Relaxed structures from a DFT study of CoAl (Pm-3m); in tension along [221]

They can include metastable forms, forms that only their symmetry keeps from distorting, and reference structures, such as a clean host or a free molecule. Many lattices were held, and may come from another functional.

The crystal (CoAl), relaxed in r2SCAN with its tensile strain held at 1% and its other strains free:
{"group": "C2/m", "cell": {"a": 4.023, "b": 3.983, "c": 2.816, "beta": 90.41}, "sites": [["Al", "2d", 0, 0.5, 0.5], ["Co", "2a", 0, 0, 0]]}

The crystal (CoAl), relaxed in r2SCAN with its tensile strain held at 2.5% and its other strains free:
{"group": "C2/m", "cell": {"a": 4.075, "b": 3.977, "c": 2.811, "beta": 91.05}, "sites": [["Al", "2d", 0, 0.5, 0.5], ["Co", "2a", 0, 0, 0]]}

The crystal (CoAl), relaxed in r2SCAN with its tensile strain held at 5% and its other strains free:
{"group": "C2/m", "cell": {"a": 4.16, "b": 3.964, "c": 2.807, "beta": 92.18}, "sites": [["Al", "2d", 0, 0.5, 0.5], ["Co", "2a", 0, 0, 0]]}

The crystal (CoAl), relaxed in r2SCAN with its tensile strain held at 7.5% and its other strains free:
{"group": "C2/m", "cell": {"a": 4.245, "b": 3.957, "c": 2.804, "beta": 93.33}, "sites": [["Al", "2d", 0, 0.5, 0.5], ["Co", "2a", 0, 0, 0]]}

The crystal (CoAl), relaxed in r2SCAN with its tensile strain held at 10% and its other strains free:
{"group": "C2/m", "cell": {"a": 4.327, "b": 3.943, "c": 2.804, "beta": 94.55}, "sites": [["Al", "2d", 0, 0.5, 0.5], ["Co", "2a", 0, 0, 0]]}

The crystal (CoAl), relaxed in r2SCAN with its tensile strain held at 12.5% and its other strains free:
{"group": "C2/m", "cell": {"a": 4.407, "b": 3.936, "c": 2.806, "beta": 95.82}, "sites": [["Al", "2d", 0, 0.5, 0.5], ["Co", "2a", 0, 0, 0]]}

The crystal (CoAl), relaxed in r2SCAN with its tensile strain held at 15% and its other strains free:
{"group": "C2/m", "cell": {"a": 4.486, "b": 3.921, "c": 2.809, "beta": 97.12}, "sites": [["Al", "2d", 0, 0.5, 0.5], ["Co", "2a", 0, 0, 0]]}

The crystal (CoAl), relaxed in r2SCAN with its tensile strain held at 17.5% and its other strains free:
{"group": "C2/m", "cell": {"a": 4.564, "b": 3.914, "c": 2.817, "beta": 98.45}, "sites": [["Al", "2d", 0, 0.5, 0.5], ["Co", "2a", 0, 0, 0]]}

The crystal (CoAl), relaxed in r2SCAN with its tensile strain held at 20% and its other strains free:
{"group": "C2/m", "cell": {"a": 4.64, "b": 3.898, "c": 2.822, "beta": 99.83}, "sites": [["Al", "2d", 0, 0.5, 0.5], ["Co", "2a", 0, 0, 0]]}

The crystal (CoAl), relaxed in r2SCAN with its tensile strain held at 22.5% and its other strains free:
{"group": "C2/m", "cell": {"a": 4.718, "b": 3.891, "c": 2.829, "beta": 101.17}, "sites": [["Al", "2d", 0, 0.5, 0.5], ["Co", "2a", 0, 0, 0]]}

The crystal (CoAl), relaxed in r2SCAN with its tensile strain held at 27.5% and its other strains free:
{"group": "C2/m", "cell": {"a": 4.872, "b": 3.875, "c": 2.844, "beta": 103.86}, "sites": [["Al", "2d", 0, 0.5, 0.5], ["Co", "2a", 0, 0, 0]]}

The crystal (CoAl), relaxed in r2SCAN with its tensile strain held at 30% and its other strains free:
{"group": "C2/m", "cell": {"a": 4.949, "b": 3.868, "c": 2.85, "beta": 105.23}, "sites": [["Al", "2d", 0, 0.5, 0.5], ["Co", "2a", 0, 0, 0]]}

The crystal (CoAl), relaxed in r2SCAN with its tensile strain held at 25% and its other strains free:
{"group": "C2/m", "cell": {"a": 4.796, "b": 3.883, "c": 2.836, "beta": 102.49}, "sites": [["Al", "2d", 0, 0.5, 0.5], ["Co", "2a", 0, 0, 0]]}

The crystal (CoAl), relaxed in PBEsol with its tensile strain held at 1% and its other strains free:
{"group": "C2/m", "cell": {"a": 4.03, "b": 3.99, "c": 2.818, "beta": 90.41}, "sites": [["Al", "2d", 0, 0.5, 0.5], ["Co", "2a", 0, 0, 0]]}

The crystal (CoAl), relaxed in PBEsol with its tensile strain held at 2.5% and its other strains free:
{"group": "C2/m", "cell": {"a": 4.083, "b": 3.984, "c": 2.812, "beta": 91.05}, "sites": [["Al", "2d", 0, 0.5, 0.5], ["Co", "2a", 0, 0, 0]]}

The crystal (CoAl), relaxed in PBEsol with its tensile strain held at 5% and its other strains free:
{"group": "C2/m", "cell": {"a": 4.168, "b": 3.974, "c": 2.804, "beta": 92.18}, "sites": [["Al", "2d", 0, 0.5, 0.5], ["Co", "2a", 0, 0, 0]]}

The crystal (CoAl), relaxed in PBEsol with its tensile strain held at 7.5% and its other strains free:
{"group": "C2/m", "cell": {"a": 4.251, "b": 3.962, "c": 2.803, "beta": 93.39}, "sites": [["Al", "2d", 0, 0.5, 0.5], ["Co", "2a", 0, 0, 0]]}

The crystal (CoAl), relaxed in PBEsol with its tensile strain held at 10% and its other strains free:
{"group": "C2/m", "cell": {"a": 4.332, "b": 3.952, "c": 2.801, "beta": 94.64}, "sites": [["Al", "2d", 0, 0.5, 0.5], ["Co", "2a", 0, 0, 0]]}

The crystal (CoAl), relaxed in PBEsol with its tensile strain held at 12.5% and its other strains free:
{"group": "C2/m", "cell": {"a": 4.412, "b": 3.941, "c": 2.802, "beta": 95.95}, "sites": [["Al", "2d", 0, 0.5, 0.5], ["Co", "2a", 0, 0, 0]]}

The crystal (CoAl), relaxed in PBEsol with its tensile strain held at 15% and its other strains free:
{"group": "C2/m", "cell": {"a": 4.49, "b": 3.93, "c": 2.806, "beta": 97.31}, "sites": [["Al", "2d", 0, 0.5, 0.5], ["Co", "2a", 0, 0, 0]]}

The crystal (CoAl), relaxed in PBEsol with its tensile strain held at 17.5% and its other strains free:
{"group": "C2/m", "cell": {"a": 4.567, "b": 3.92, "c": 2.811, "beta": 98.72}, "sites": [["Al", "2d", 0, 0.5, 0.5], ["Co", "2a", 0, 0, 0]]}

The crystal (CoAl), relaxed in PBEsol with its tensile strain held at 20% and its other strains free:
{"group": "C2/m", "cell": {"a": 4.641, "b": 3.907, "c": 2.819, "beta": 100.2}, "sites": [["Al", "2d", 0, 0.5, 0.5], ["Co", "2a", 0, 0, 0]]}

The crystal (CoAl), relaxed in PBEsol with its tensile strain held at 25% and its other strains free:
{"group": "C2/m", "cell": {"a": 4.793, "b": 3.888, "c": 2.834, "beta": 103.01}, "sites": [["Al", "2d", 0, 0.5, 0.5], ["Co", "2a", 0, 0, 0]]}

The crystal (CoAl), relaxed in PBEsol with its tensile strain held at 27.5% and its other strains free:
{"group": "C2/m", "cell": {"a": 4.869, "b": 3.883, "c": 2.839, "beta": 104.43}, "sites": [["Al", "2d", 0, 0.5, 0.5], ["Co", "2a", 0, 0, 0]]}

The crystal (CoAl), relaxed in PBEsol with its tensile strain held at 30% and its other strains free:
{"group": "C2/m", "cell": {"a": 4.944, "b": 3.879, "c": 2.844, "beta": 105.93}, "sites": [["Al", "2d", 0, 0.5, 0.5], ["Co", "2a", 0, 0, 0]]}

The crystal (CoAl), relaxed in PBEsol with its tensile strain held at 22.5% and its other strains free:
{"group": "C2/m", "cell": {"a": 4.718, "b": 3.898, "c": 2.825, "beta": 101.57}, "sites": [["Al", "2d", 0, 0.5, 0.5], ["Co", "2a", 0, 0, 0]]}

The crystal (CoAl), relaxed in RPBE with its tensile strain held at 1% and its other strains free:
{"group": "C2/m", "cell": {"a": 4.1, "b": 4.06, "c": 2.867, "beta": 90.41}, "sites": [["Al", "2d", 0, 0.5, 0.5], ["Co", "2a", 0, 0, 0]]}

The crystal (CoAl), relaxed in RPBE with its tensile strain held at 2.5% and its other strains free:
{"group": "C2/m", "cell": {"a": 4.154, "b": 4.055, "c": 2.86, "beta": 91.03}, "sites": [["Al", "2d", 0, 0.5, 0.5], ["Co", "2a", 0, 0, 0]]}

The crystal (CoAl), relaxed in RPBE with its tensile strain held at 5% and its other strains free:
{"group": "C2/m", "cell": {"a": 4.241, "b": 4.044, "c": 2.852, "beta": 92.16}, "sites": [["Al", "2d", 0, 0.5, 0.5], ["Co", "2a", 0, 0, 0]]}

The crystal (CoAl), relaxed in RPBE with its tensile strain held at 7.5% and its other strains free:
{"group": "C2/m", "cell": {"a": 4.325, "b": 4.033, "c": 2.851, "beta": 93.36}, "sites": [["Al", "2d", 0, 0.5, 0.5], ["Co", "2a", 0, 0, 0]]}

The crystal (CoAl), relaxed in RPBE with its tensile strain held at 10% and its other strains free:
{"group": "C2/m", "cell": {"a": 4.409, "b": 4.023, "c": 2.849, "beta": 94.59}, "sites": [["Al", "2d", 0, 0.5, 0.5], ["Co", "2a", 0, 0, 0]]}

The crystal (CoAl), relaxed in RPBE with its tensile strain held at 12.5% and its other strains free:
{"group": "C2/m", "cell": {"a": 4.491, "b": 4.012, "c": 2.851, "beta": 95.88}, "sites": [["Al", "2d", 0, 0.5, 0.5], ["Co", "2a", 0, 0, 0]]}

The crystal (CoAl), relaxed in RPBE with its tensile strain held at 15% and its other strains free:
{"group": "C2/m", "cell": {"a": 4.571, "b": 4.002, "c": 2.854, "beta": 97.21}, "sites": [["Al", "2d", 0, 0.5, 0.5], ["Co", "2a", 0, 0, 0]]}

The crystal (CoAl), relaxed in RPBE with its tensile strain held at 17.5% and its other strains free:
{"group": "C2/m", "cell": {"a": 4.649, "b": 3.991, "c": 2.86, "beta": 98.6}, "sites": [["Al", "2d", 0, 0.5, 0.5], ["Co", "2a", 0, 0, 0]]}

The crystal (CoAl), relaxed in RPBE with its tensile strain held at 20% and its other strains free:
{"group": "C2/m", "cell": {"a": 4.725, "b": 3.978, "c": 2.867, "beta": 100.06}, "sites": [["Al", "2d", 0, 0.5, 0.5], ["Co", "2a", 0, 0, 0]]}

The crystal (CoAl), relaxed in RPBE with its tensile strain held at 25% and its other strains free:
{"group": "C2/m", "cell": {"a": 4.881, "b": 3.96, "c": 2.883, "beta": 102.82}, "sites": [["Al", "2d", 0, 0.5, 0.5], ["Co", "2a", 0, 0, 0]]}

The crystal (CoAl), relaxed in RPBE with its tensile strain held at 27.5% and its other strains free:
{"group": "C2/m", "cell": {"a": 4.96, "b": 3.954, "c": 2.889, "beta": 104.17}, "sites": [["Al", "2d", 0, 0.5, 0.5], ["Co", "2a", 0, 0, 0]]}

The crystal (CoAl), relaxed in RPBE with its tensile strain held at 30% and its other strains free:
{"group": "C2/m", "cell": {"a": 5.037, "b": 3.949, "c": 2.893, "beta": 105.63}, "sites": [["Al", "2d", 0, 0.5, 0.5], ["Co", "2a", 0, 0, 0]]}

The crystal (CoAl), relaxed in RPBE with its tensile strain held at 22.5% and its other strains free:
{"group": "C2/m", "cell": {"a": 4.804, "b": 3.969, "c": 2.874, "beta": 101.4}, "sites": [["Al", "2d", 0, 0.5, 0.5], ["Co", "2a", 0, 0, 0]]}
